Simulation summary

Q: What does r2SCAN give for Br2Cs2F4Te (space group No. 139)?
A: The ρ is 3.66 g/cc, the E_hull (compound itself excluded from the hull) is 71 meV atom⁻¹ and the E_coh is 3.24 eV/atom.

Q: What does r2SCAN give for Be2Pd2Y (space group No. 139)?
A: The shear modulus G is 55 GPa and the Young's modulus (Y) is 142 GPa.